Calculated properties

We ran Boltzmann equation in r2SCAN, with Be's mass set to 65.4 on tetragonal ZnBeS$_2$ [I$\bar{4}$2d] (temperature: 300, grain: 20, mass of: Be, mass: 65.4) and found that its κ$_l$,avg (300 K, BTE, r2SCAN, mass of one element modified) is 29.53 W/(m·K), its maximum directional κ$_L$ at room temperature from the r2SCAN phonon Boltzmann transport equation with one element's mass modified is 29.91 W/(m·K), its κ$_{lat}$ along the lowest-conductivity axis (T = 300 K, BTE, r²SCAN, mass of one atomic species changed) is 28.78 W/(m·K), its κ$_L$,max/κ$_L$,min at room temperature (r²SCAN, BTE, mass of one element modified) is 1.04, its r2SCAN BTE isotope-pure κ$_{ph}$ at room temperature, averaged over directions, with one element assigned a different mass is 31.02 W/(m·K) and its mean phonon Γ/ω at room temperature (r2SCAN BTE, atomic mass of one species altered) is 1.37 %.
We ran Boltzmann equation in r2SCAN, with Sb's mass set to 180.9 on orthorhombic ScSbO$_4$ [Cmmm] (temperature: 300, mass of: Sb, mass: 180.9) and found that its κ$_l$,avg (300 K, BTE, r2SCAN, mass of one element modified) is 33.20 W/(m·K), its maximum directional κ$_L$ at room temperature from the r2SCAN phonon Boltzmann transport equation with one element's mass modified is 52.20 W/(m·K), its κ$_{lat}$ along the lowest-conductivity axis (T = 300 K, BTE, r²SCAN, mass of one atomic species changed) is 18.78 W/(m·K), its κ$_L$,max/κ$_L$,min at room temperature (r²SCAN, BTE, mass of one element modified) is 2.78, its r2SCAN BTE isotope-pure κ$_{ph}$ at room temperature, averaged over directions, with one element assigned a different mass is 33.45 W/(m·K) and its mean phonon Γ/ω at room temperature (r2SCAN BTE, atomic mass of one species altered) is 0.98 %.
We ran Boltzmann equation in r2SCAN+rVV10, with Se's mass set to 32.1 on HfSe2S [P21/m] (temperature: 300, mass of: Se, mass: 32.1) and found that its κ$_l$,avg (300 K, BTE, r2SCAN, mass of one element modified) is 2.83 W/(m·K), its maximum directional κ$_L$ at room temperature from the r2SCAN phonon Boltzmann transport equation with one element's mass modified is 4.94 W/(m·K), its κ$_{lat}$ along the lowest-conductivity axis (T = 300 K, BTE, r²SCAN, mass of one atomic species changed) is 0.33 W/(m·K), its κ$_L$,max/κ$_L$,min at room temperature (r²SCAN, BTE, mass of one element modified) is 14.94, its r2SCAN BTE isotope-pure κ$_{ph}$ at room temperature, averaged over directions, with one element assigned a different mass is 2.85 W/(m·K) and its mean phonon Γ/ω at room temperature (r2SCAN BTE, atomic mass of one species altered) is 5.20 %.
When delafossite CuGaO$_2$ (temperature: 300, mass of: Cu, mass: 7.0) is calculated with Boltzmann equation in r2SCAN, with Cu's mass set to 7, the κ$_l$,avg (300 K, BTE, r2SCAN, mass of one element modified) is 33.62 W/(m·K), the maximum directional κ$_L$ at room temperature from the r2SCAN phonon Boltzmann transport equation with one element's mass modified is 42.02 W/(m·K), the κ$_{lat}$ along the lowest-conductivity axis (T = 300 K, BTE, r²SCAN, mass of one atomic species changed) is 29.42 W/(m·K), the κ$_L$,max/κ$_L$,min at room temperature (r²SCAN, BTE, mass of one element modified) is 1.43, the r2SCAN BTE isotope-pure κ$_{ph}$ at room temperature, averaged over directions, with one element assigned a different mass is 34.02 W/(m·K) and the mean phonon Γ/ω at room temperature (r2SCAN BTE, atomic mass of one species altered) is 1.54 %.
When tetragonal Ti$_2$Nb$_3$Co$_4$CuGe$_5$ [I$\bar{4}$m2] (temperature: 300, mass of: Ti, mass: 92.9) is calculated with Boltzmann equation in r2SCAN, with Ti's mass set to 92.9, the κ$_l$,avg (300 K, BTE, r2SCAN, mass of one element modified) is 17.48 W/(m·K), the maximum directional κ$_L$ at room temperature from the r2SCAN phonon Boltzmann transport equation with one element's mass modified is 20.19 W/(m·K), the κ$_{lat}$ along the lowest-conductivity axis (T = 300 K, BTE, r²SCAN, mass of one atomic species changed) is 12.06 W/(m·K), the κ$_L$,max/κ$_L$,min at room temperature (r²SCAN, BTE, mass of one element modified) is 1.67, the r2SCAN BTE isotope-pure κ$_{ph}$ at room temperature, averaged over directions, with one element assigned a different mass is 19.01 W/(m·K) and the mean phonon Γ/ω at room temperature (r2SCAN BTE, atomic mass of one species altered) is 0.41 %.
We ran Boltzmann equation in r2SCAN, with O's mass set to 64 on InO [I4/mmm] (temperature: 300, mass of: O, mass: 64.0) and found that its κ$_l$,avg (300 K, BTE, r2SCAN, mass of one element modified) is 18.29 W/(m·K), its maximum directional κ$_L$ at room temperature from the r2SCAN phonon Boltzmann transport equation with one element's mass modified is 20.37 W/(m·K), its κ$_{lat}$ along the lowest-conductivity axis (T = 300 K, BTE, r²SCAN, mass of one atomic species changed) is 14.11 W/(m·K), its κ$_L$,max/κ$_L$,min at room temperature (r²SCAN, BTE, mass of one element modified) is 1.44, its r2SCAN BTE isotope-pure κ$_{ph}$ at room temperature, averaged over directions, with one element assigned a different mass is 18.30 W/(m·K) and its mean phonon Γ/ω at room temperature (r2SCAN BTE, atomic mass of one species altered) is 1.41 %.
When WMoS4 [P-6m2] (temperature: 300, mass of: W, mass: 96.0) is calculated with Boltzmann equation in r2SCAN+rVV10, with W's mass set to 96, the κ$_l$,avg (300 K, BTE, r2SCAN, mass of one element modified) is 79.54 W/(m·K), the maximum directional κ$_L$ at room temperature from the r2SCAN phonon Boltzmann transport equation with one element's mass modified is 117.59 W/(m·K), the κ$_{lat}$ along the lowest-conductivity axis (T = 300 K, BTE, r²SCAN, mass of one atomic species changed) is 3.45 W/(m·K), the κ$_L$,max/κ$_L$,min at room temperature (r²SCAN, BTE, mass of one element modified) is 34.10, the r2SCAN BTE isotope-pure κ$_{ph}$ at room temperature, averaged over directions, with one element assigned a different mass is 88.66 W/(m·K) and the mean phonon Γ/ω at room temperature (r2SCAN BTE, atomic mass of one species altered) is 0.19 %.
When monoclinic AlMoO$_4$ [C2/m] (temperature: 300, mass of: Mo, mass: 183.8) is calculated with Boltzmann equation in r2SCAN, with Mo's mass set to 183.8, the κ$_l$,avg (300 K, BTE, r2SCAN, mass of one element modified) is 25.11 W/(m·K), the maximum directional κ$_L$ at room temperature from the r2SCAN phonon Boltzmann transport equation with one element's mass modified is 34.91 W/(m·K), the κ$_{lat}$ along the lowest-conductivity axis (T = 300 K, BTE, r²SCAN, mass of one atomic species changed) is 14.45 W/(m·K), the κ$_L$,max/κ$_L$,min at room temperature (r²SCAN, BTE, mass of one element modified) is 2.42, the r2SCAN BTE isotope-pure κ$_{ph}$ at room temperature, averaged over directions, with one element assigned a different mass is 26.58 W/(m·K) and the mean phonon Γ/ω at room temperature (r2SCAN BTE, atomic mass of one species altered) is 1.07 %.
We ran Boltzmann equation in r2SCAN+rVV10, with P's mass set to 74.9 on tetragonal ordered ZnSn$_{0.5}$Si$_{0.5}$P$_2$ [I$\bar{4}$] (temperature: 300, mass of: P, mass: 74.9) and found that its κ$_l$,avg (300 K, BTE, r2SCAN, mass of one element modified) is 20.85 W/(m·K), its maximum directional κ$_L$ at room temperature from the r2SCAN phonon Boltzmann transport equation with one element's mass modified is 21.17 W/(m·K), its κ$_{lat}$ along the lowest-conductivity axis (T = 300 K, BTE, r²SCAN, mass of one atomic species changed) is 20.20 W/(m·K), its κ$_L$,max/κ$_L$,min at room temperature (r²SCAN, BTE, mass of one element modified) is 1.05, its r2SCAN BTE isotope-pure κ$_{ph}$ at room temperature, averaged over directions, with one element assigned a different mass is 21.70 W/(m·K) and its mean phonon Γ/ω at room temperature (r2SCAN BTE, atomic mass of one species altered) is 0.48 %.
We ran Boltzmann equation in r2SCAN, with Be's mass set to 72 on BeTe [F-43m] (temperature: 300, mass of: Be, mass: 72.0) and found that its κ$_l$,avg (300 K, BTE, r2SCAN, mass of one element modified) is 33.09 W/(m·K), its maximum directional κ$_L$ at room temperature from the r2SCAN phonon Boltzmann transport equation with one element's mass modified is 33.09 W/(m·K), its κ$_{lat}$ along the lowest-conductivity axis (T = 300 K, BTE, r²SCAN, mass of one atomic species changed) is 33.09 W/(m·K), its κ$_L$,max/κ$_L$,min at room temperature (r²SCAN, BTE, mass of one element modified) is 1.00, its r2SCAN BTE isotope-pure κ$_{ph}$ at room temperature, averaged over directions, with one element assigned a different mass is 35.06 W/(m·K) and its mean phonon Γ/ω at room temperature (r2SCAN BTE, atomic mass of one species altered) is 0.37 %.
When cubic ordered Ga$_{0.75}$Al$_{0.25}$N [P$\bar{4}$3m] (temperature: 300, mass of: Al, mass: 69.7) is calculated with Boltzmann equation in r2SCAN, with Al's mass set to 69.7, the κ$_l$,avg (300 K, BTE, r2SCAN, mass of one element modified) is 188.96 W/(m·K), the maximum directional κ$_L$ at room temperature from the r2SCAN phonon Boltzmann transport equation with one element's mass modified is 188.96 W/(m·K), the κ$_{lat}$ along the lowest-conductivity axis (T = 300 K, BTE, r²SCAN, mass of one atomic species changed) is 188.96 W/(m·K), the κ$_L$,max/κ$_L$,min at room temperature (r²SCAN, BTE, mass of one element modified) is 1.00, the r2SCAN BTE isotope-pure κ$_{ph}$ at room temperature, averaged over directions, with one element assigned a different mass is 245.56 W/(m·K) and the mean phonon Γ/ω at room temperature (r2SCAN BTE, atomic mass of one species altered) is 0.17 %.
We ran Boltzmann equation in r2SCAN, with W's mass set to 27 on Al6WO12 [R-3] (temperature: 300, mass of: W, mass: 27.0) and found that its κ$_l$,avg (300 K, BTE, r2SCAN, mass of one element modified) is 9.13 W/(m·K), its maximum directional κ$_L$ at room temperature from the r2SCAN phonon Boltzmann transport equation with one element's mass modified is 10.01 W/(m·K), its κ$_{lat}$ along the lowest-conductivity axis (T = 300 K, BTE, r²SCAN, mass of one atomic species changed) is 8.69 W/(m·K), its κ$_L$,max/κ$_L$,min at room temperature (r²SCAN, BTE, mass of one element modified) is 1.15, its r2SCAN BTE isotope-pure κ$_{ph}$ at room temperature, averaged over directions, with one element assigned a different mass is 9.14 W/(m·K) and its mean phonon Γ/ω at room temperature (r2SCAN BTE, atomic mass of one species altered) is 2.19 %.
When spinel MgRh$_2$O$_4$ [Fd$\bar{3}$m] (temperature: 300, mass of: Rh, mass: 58.9) is calculated with Boltzmann equation in r2SCAN, with Rh's mass set to 58.9, the κ$_l$,avg (300 K, BTE, r2SCAN, mass of one element modified) is 59.43 W/(m·K), the maximum directional κ$_L$ at room temperature from the r2SCAN phonon Boltzmann transport equation with one element's mass modified is 59.43 W/(m·K), the κ$_{lat}$ along the lowest-conductivity axis (T = 300 K, BTE, r²SCAN, mass of one atomic species changed) is 59.43 W/(m·K), the κ$_L$,max/κ$_L$,min at room temperature (r²SCAN, BTE, mass of one element modified) is 1.00, the r2SCAN BTE isotope-pure κ$_{ph}$ at room temperature, averaged over directions, with one element assigned a different mass is 60.19 W/(m·K) and the mean phonon Γ/ω at room temperature (r2SCAN BTE, atomic mass of one species altered) is 0.42 %.
When orthorhombic Sr$_2$HgAs$_2$ [Cmc2$_1$] (temperature: 300, mass of: Hg, mass: 112.4) is calculated with Boltzmann equation in r2SCAN+rVV10, with Hg's mass set to 112.4, the κ$_l$,avg (300 K, BTE, r2SCAN, mass of one element modified) is 1.38 W/(m·K), the maximum directional κ$_L$ at room temperature from the r2SCAN phonon Boltzmann transport equation with one element's mass modified is 1.84 W/(m·K), the κ$_{lat}$ along the lowest-conductivity axis (T = 300 K, BTE, r²SCAN, mass of one atomic species changed) is 1.00 W/(m·K), the κ$_L$,max/κ$_L$,min at room temperature (r²SCAN, BTE, mass of one element modified) is 1.84, the r2SCAN BTE isotope-pure κ$_{ph}$ at room temperature, averaged over directions, with one element assigned a different mass is 1.38 W/(m·K) and the mean phonon Γ/ω at room temperature (r2SCAN BTE, atomic mass of one species altered) is 2.76 %.
We ran Boltzmann equation in r2SCAN, with Sn's mass set to 70 on tetragonal ZnGa$_2$SnN$_4$ [I$\bar{4}$] (temperature: 300, mass of: Sn, mass: 70.0) and found that its κ$_l$,avg (300 K, BTE, r2SCAN, mass of one element modified) is 72.44 W/(m·K), its maximum directional κ$_L$ at room temperature from the r2SCAN phonon Boltzmann transport equation with one element's mass modified is 73.01 W/(m·K), its κ$_{lat}$ along the lowest-conductivity axis (T = 300 K, BTE, r²SCAN, mass of one atomic species changed) is 72.16 W/(m·K), its κ$_L$,max/κ$_L$,min at room temperature (r²SCAN, BTE, mass of one element modified) is 1.01, its r2SCAN BTE isotope-pure κ$_{ph}$ at room temperature, averaged over directions, with one element assigned a different mass is 78.64 W/(m·K) and its mean phonon Γ/ω at room temperature (r2SCAN BTE, atomic mass of one species altered) is 0.38 %.
When rhombohedral CrRh$_3$O$_6$ [R3] (temperature: 300, mass of: Cr, mass: 69.7) is calculated with Boltzmann equation in r2SCAN, with Cr's mass set to 69.7 (remark: without scattering by spins), the κ$_l$,avg (300 K, BTE, r2SCAN, mass of one element modified) is 56.25 W/(m·K), the maximum directional κ$_L$ at room temperature from the r2SCAN phonon Boltzmann transport equation with one element's mass modified is 58.84 W/(m·K), the κ$_{lat}$ along the lowest-conductivity axis (T = 300 K, BTE, r²SCAN, mass of one atomic species changed) is 54.95 W/(m·K), the κ$_L$,max/κ$_L$,min at room temperature (r²SCAN, BTE, mass of one element modified) is 1.07, the r2SCAN BTE isotope-pure κ$_{ph}$ at room temperature, averaged over directions, with one element assigned a different mass is 56.52 W/(m·K) and the κ$_{ph}$,a (300 K, r2SCAN BTE, modified mass for one atomic species) is 54.95 W/(m·K).
We ran Boltzmann equation in r2SCAN, with Rh's mass set to 24.3 on spinel ZnRh$_2$O$_4$ (temperature: 300, mass of: Rh, mass: 24.3) and found that its κ$_l$,avg (300 K, BTE, r2SCAN, mass of one element modified) is 34.34 W/(m·K), its maximum directional κ$_L$ at room temperature from the r2SCAN phonon Boltzmann transport equation with one element's mass modified is 34.34 W/(m·K), its κ$_{lat}$ along the lowest-conductivity axis (T = 300 K, BTE, r²SCAN, mass of one atomic species changed) is 34.34 W/(m·K), its κ$_L$,max/κ$_L$,min at room temperature (r²SCAN, BTE, mass of one element modified) is 1.00, its r2SCAN BTE isotope-pure κ$_{ph}$ at room temperature, averaged over directions, with one element assigned a different mass is 35.02 W/(m·K) and its mean phonon Γ/ω at room temperature (r2SCAN BTE, atomic mass of one species altered) is 0.80 %.
We ran Boltzmann equation in r2SCAN, with Al's mass set to 32.6 on TaPtAl [F-43m] (temperature: 300, mass of: Al, mass: 32.6) and found that its κ$_l$,avg (300 K, BTE, r2SCAN, mass of one element modified) is 45.37 W/(m·K), its maximum directional κ$_L$ at room temperature from the r2SCAN phonon Boltzmann transport equation with one element's mass modified is 45.37 W/(m·K), its κ$_{lat}$ along the lowest-conductivity axis (T = 300 K, BTE, r²SCAN, mass of one atomic species changed) is 45.37 W/(m·K), its κ$_L$,max/κ$_L$,min at room temperature (r²SCAN, BTE, mass of one element modified) is 1.00, its r2SCAN BTE isotope-pure κ$_{ph}$ at room temperature, averaged over directions, with one element assigned a different mass is 45.66 W/(m·K) and its mean phonon Γ/ω at room temperature (r2SCAN BTE, atomic mass of one species altered) is 0.28 %.
When orthorhombic Be$_4$Ge$_3$O$_{10}$ [Pmn2$_1$] (temperature: 300, mass of: Be, mass: 36.0) is calculated with Boltzmann equation in r2SCAN, with Be's mass set to 36, the κ$_l$,avg (300 K, BTE, r2SCAN, mass of one element modified) is 17.13 W/(m·K), the maximum directional κ$_L$ at room temperature from the r2SCAN phonon Boltzmann transport equation with one element's mass modified is 25.18 W/(m·K), the κ$_{lat}$ along the lowest-conductivity axis (T = 300 K, BTE, r²SCAN, mass of one atomic species changed) is 9.78 W/(m·K), the κ$_L$,max/κ$_L$,min at room temperature (r²SCAN, BTE, mass of one element modified) is 2.58, the r2SCAN BTE isotope-pure κ$_{ph}$ at room temperature, averaged over directions, with one element assigned a different mass is 17.49 W/(m·K) and the mean phonon Γ/ω at room temperature (r2SCAN BTE, atomic mass of one species altered) is 1.15 %.
When Pd6CeO8 [No. 225] (temperature: 300, mass of: Ce, mass: 91.2) is calculated with Boltzmann equation in r2SCAN, with Ce's mass set to 91.2, the κ$_l$,avg (300 K, BTE, r2SCAN, mass of one element modified) is 34.78 W/(m·K), the maximum directional κ$_L$ at room temperature from the r2SCAN phonon Boltzmann transport equation with one element's mass modified is 34.78 W/(m·K), the κ$_{lat}$ along the lowest-conductivity axis (T = 300 K, BTE, r²SCAN, mass of one atomic species changed) is 34.78 W/(m·K), the κ$_L$,max/κ$_L$,min at room temperature (r²SCAN, BTE, mass of one element modified) is 1.00, the r2SCAN BTE isotope-pure κ$_{ph}$ at room temperature, averaged over directions, with one element assigned a different mass is 39.11 W/(m·K) and the mean phonon Γ/ω at room temperature (r2SCAN BTE, atomic mass of one species altered) is 0.32 %.
We ran Boltzmann equation in r2SCAN, with Ga's mass set to 45 on GaAl(BO3)2 [R-3] (temperature: 300, grain: 20, mass of: Ga, mass: 45.0) and found that its κ$_l$,avg (300 K, BTE, r2SCAN, mass of one element modified) is 25.77 W/(m·K), its maximum directional κ$_L$ at room temperature from the r2SCAN phonon Boltzmann transport equation with one element's mass modified is 26.35 W/(m·K), its κ$_{lat}$ along the lowest-conductivity axis (T = 300 K, BTE, r²SCAN, mass of one atomic species changed) is 24.62 W/(m·K), its κ$_L$,max/κ$_L$,min at room temperature (r²SCAN, BTE, mass of one element modified) is 1.07, its r2SCAN BTE isotope-pure κ$_{ph}$ at room temperature, averaged over directions, with one element assigned a different mass is 26.24 W/(m·K) and its mean phonon Γ/ω at room temperature (r2SCAN BTE, atomic mass of one species altered) is 0.74 %.
When tetragonal AuInSiTe$_4$ [I$\bar{4}$] (temperature: 300, mass of: Au, mass: 107.9) is calculated with Boltzmann equation in r2SCAN, with Au's mass set to 107.9, the κ$_l$,avg (300 K, BTE, r2SCAN, mass of one element modified) is 1.28 W/(m·K), the maximum directional κ$_L$ at room temperature from the r2SCAN phonon Boltzmann transport equation with one element's mass modified is 1.38 W/(m·K), the κ$_{lat}$ along the lowest-conductivity axis (T = 300 K, BTE, r²SCAN, mass of one atomic species changed) is 1.09 W/(m·K), the κ$_L$,max/κ$_L$,min at room temperature (r²SCAN, BTE, mass of one element modified) is 1.26, the r2SCAN BTE isotope-pure κ$_{ph}$ at room temperature, averaged over directions, with one element assigned a different mass is 1.31 W/(m·K) and the mean phonon Γ/ω at room temperature (r2SCAN BTE, atomic mass of one species altered) is 3.15 %.
When cubic RbSrAsO$_3$ [P2$_1$3] (temperature: 300, mass of: Rb, mass: 132.9) is calculated with Boltzmann equation in r2SCAN, with Rb's mass set to 132.9, the κ$_l$,avg (300 K, BTE, r2SCAN, mass of one element modified) is 0.69 W/(m·K), the maximum directional κ$_L$ at room temperature from the r2SCAN phonon Boltzmann transport equation with one element's mass modified is 0.69 W/(m·K), the κ$_{lat}$ along the lowest-conductivity axis (T = 300 K, BTE, r²SCAN, mass of one atomic species changed) is 0.69 W/(m·K), the κ$_L$,max/κ$_L$,min at room temperature (r²SCAN, BTE, mass of one element modified) is 1.00, the r2SCAN BTE isotope-pure κ$_{ph}$ at room temperature, averaged over directions, with one element assigned a different mass is 0.69 W/(m·K) and the mean phonon Γ/ω at room temperature (r2SCAN BTE, atomic mass of one species altered) is 5.36 %.
We ran Boltzmann equation in r2SCAN+rVV10, with Si's mass set to 118.7 on rhombohedral MgSi$_2$H$_2$Br$_2$ [R$\bar{3}$m] (temperature: 300, mass of: Si, mass: 118.7) and found that its κ$_l$,avg (300 K, BTE, r2SCAN, mass of one element modified) is 3.94 W/(m·K), its maximum directional κ$_L$ at room temperature from the r2SCAN phonon Boltzmann transport equation with one element's mass modified is 5.41 W/(m·K), its r2SCAN BTE isotope-pure κ$_{ph}$ at room temperature, averaged over directions, with one element assigned a different mass is 3.99 W/(m·K), its mean phonon Γ/ω at room temperature (r2SCAN BTE, atomic mass of one species altered) is 4.40 %, its share of κ$_{lat}$ due to interband phonon tunnelling at room temperature (r2SCAN, Boltzmann equation, mass substitution on one element) is 8.00 % and its r2SCAN BTE 4ph share of heat-carrying phonon scattering at room temperature with mass substitution on one element is 16.0 %.